Computed values

BaMgAsH (P4/nmm); r²SCAN; bulk modulus B$_0$ 39 GPa
Ca$_{16}$Zr$_6$TiSn$_9$N$_{32}$ (C2/m); r²SCAN; bulk modulus B$_0$ 165 GPa
Tl$_2$GeS$_4$ (P2$_1$/c); r²SCAN+rVV10; bulk modulus B$_0$ 24 GPa
Sr3TiV2O9 (P-3m1); r²SCAN; bulk modulus B$_0$ 194 GPa
Y3Ga3Cr2O12 (Ia-3d); r²SCAN; bulk modulus B$_0$ 177 GPa
AgCu$_8$Be$_4$AuSi$_4$B$_2$S$_{20}$ (I-4); r²SCAN; bulk modulus B$_0$ 94 GPa
Mg2PbAs2 (Pnma); r²SCAN+rVV10; bulk modulus B$_0$ 37 GPa
Sr$_2$CdBi$_2$ (Cmc2$_1$); r²SCAN+rVV10; bulk modulus B$_0$ 31 GPa
SrCa3Al3Si5 (P3m1); r²SCAN; bulk modulus B$_0$ 57 GPa
NaIn4Se5 (I4/m); r²SCAN; bulk modulus B$_0$ 55 GPa
Ni$_3$PdAs$_4$ (P-3m1); r²SCAN; bulk modulus B$_0$ 145 GPa
V2Os7C (P63/mmc); r²SCAN; bulk modulus B$_0$ 380 GPa
ScTiB$_4$ (Pmmm); r²SCAN; bulk modulus B$_0$ 225 GPa
MgIn$_2$SiP$_4$ (I-4); r²SCAN+rVV10; bulk modulus B$_0$ 75 GPa
Fe3Al (I4/mmm); r²SCAN; bulk modulus B$_0$ 161 GPa; vs experimental value: Fe3Al (Fm-3m): bulk modulus 136 GPa (298 K, isothermal)
cubic hafnium vanadate (Pa-3); r²SCAN+U+rVV10; bulk modulus B$_0$ 71 GPa